Simulation summary

La2MnMoO6 in P21/c was studied in r²SCAN, where its net spin moment equals 0.30 μ_B/atom. intermetallic CeFe2Rh13 in R-3m, rhombohedral was studied in r²SCAN, where its net spin moment equals 0.00 μ_B/atom. Within PBE, the barium lead sulfide Ba3PbS in R-3c, rhombohedral is found to have a net spin moment of 0.00 μ_B/atom. Within r²SCAN, the titanium niobium nitride TiNbN3 in Cmcm, orthorhombic is found to have a net spin moment of 0.00 μ_B/atom. Within r²SCAN, CaMgC in Pnma is found to have a net spin moment of 0.00 μ_B/atom. intermetallic MgAu4Sn5 in C2/m, monoclinic was studied in r²SCAN, where its net spin moment equals 0.00 μ_B/atom. Within PBE, the sodium barium phosphide NaBaP in P-62m, hexagonal is found to have a net spin moment of 0.00 μ_B/atom. Within r²SCAN, the sodium zinc nitride NaZnN in Cmme, orthorhombic is found to have a net spin moment of 0.00 μ_B/atom. Within PBE, Hf2Bi in I4/mmm is found to have a net spin moment of 0.00 μ_B/atom. Within r²SCAN, ScCoB2 in Pnma is found to have a net spin moment of 0.00 μ_B/atom. the sodium copper manganese selenide NaCuMn3Se4 in Cm, monoclinic was studied in r²SCAN, where its net spin moment equals 0.00 μ_B/atom. sodium hexafluorophosphate (NaPF6) in F-43m, cubic was studied in PBE0, where its net spin moment equals 0.00 μ_B/atom. Within r²SCAN, the sodium thallium zinc fluoride NaTlZn2F6 in Pmc21, orthorhombic is found to have a net spin moment of 0.00 μ_B/atom. YMnPd in C2/m was studied in r²SCAN, where its net spin moment equals 0.00 μ_B/atom. the manganese rhodium telluride Mn5Rh4Te4 in P-43m, cubic was studied in r2SCAN+rVV10 (remark: the magnetic order is undecided), where its net spin moment equals 1.02 μ_B/atom. Within r²SCAN, the titanium zinc carbide Ti2ZnC in P63/mmc, hexagonal is found to have a net spin moment of 0.00 μ_B/atom. Within HSEsol, the lithium barium strontium telluride Li4BaSrTe4 in P-3m1, trigonal is found to have a net spin moment of 0.00 μ_B/atom. LuAgOSe in Pmn21 was studied in r2SCAN+rVV10, where its net spin moment equals 0.00 μ_B/atom. Within r²SCAN, Mn3Ti3O8 in R-3m is found to have a net spin moment of 0.21 μ_B/atom. LiGa2S2Br in P3m1, trigonal was studied in r²SCAN, where its net spin moment equals 0.00 μ_B/atom. Within r²SCAN, wurtzite cadmium(II) oxide in P63mc, hexagonal is found to have a net spin moment of 0.00 μ_B/atom. TbThN2F in P3m1, trigonal was studied in r²SCAN (remark: 4f moments left out), where its net spin moment equals 0.00 μ_B/atom. the strontium niobium molybdenum oxide Sr2NbMoO6 in P4/mbm, tetragonal was studied in r2SCAN+rVV10, where its net spin moment equals 0.00 μ_B/atom. Eu2SiO4 in P21 was studied in r²SCAN, where its net spin moment equals 2.00 μ_B/atom. Measurements on Eu2SiO4 (orthorhombic, Pnma) find a saturation moment per atom of 1.86 μB (single crystal, 0 K).